Calculated properties

Cs4AuH3 (space group Fmmm), Fmm2 order
functional: GGA-PBEsol
remark: doubtful
mh* (harmonic average over directions): 0.721 m0

ZrGeO4 (space group Cm), on the lattice of TiGeO4
functional: GGA-PBEsol
remark: doubtful
mh* (harmonic average over directions): 5.712 m0

Sr2ScNbO6 (space group Fm-3m)
functional: SCAN+rVV10
mh* (harmonic average over directions): 1.290 m0

CI3F3Si (space group C2/m), at 3 GPa
functional: DFT-LDA
mh* (harmonic average over directions): 1.411 m0

ordered Cd0.6Mg0.4Te (space group R3m), +0.8% biaxial strain in the (0001) plane
functional: DFT-LDA
mh* (harmonic average over directions): 0.219 m0

Cu3P (space group Pm-3m)
functional: optB88-vdW
mh* (harmonic average over directions): 0.762 m0

CO2 (space group Pa-3)
functional: rVV10
remark: doubtful
mh* (harmonic average over directions): 4.194 m0

2H-Si, +2.25% shear strain between [0001] and [1-100]
functional: GFN1-xTB (tight binding)
mh* (harmonic average over directions): 0.374 m0
ΔE vs. the undeformed cell: 1.207 meV per atom
shear stress σs: 0.777 GPa
measured: unstrained Si (phase not stated): hole mass = 0.16 m_e (lowest hole mass)

InAl3P3Sb (space group Pmm2), +2% uniaxial strain along [001], other dimensions held
functional: r²SCAN
remark: doubtful
mh* (harmonic average over directions): 0.281 m0

Cs2AlGaC4O12 (space group P-1)
functional: r²SCAN
remark: doubtful
mh* (harmonic average over directions): 4.845 m0

scheelite-type PbWO4, +1% uniaxial strain along [001], other dimensions held
functional: GGA-PBEsol
mh* (harmonic average over directions): 1.431 m0
ΔE vs. the undeformed cell: 0.233 meV per atom
uniaxial stress (tension positive): 0.922 GPa

Cd5BeS3Te3 (space group Cm), -2.4% biaxial strain in the (001) plane
functional: r²SCAN
mh* (harmonic average over directions): 0.348 m0
ΔE vs. the undeformed cell: 7.341 meV per atom
direction-averaged in-plane stress σip (positive for tension): -1.715 GPa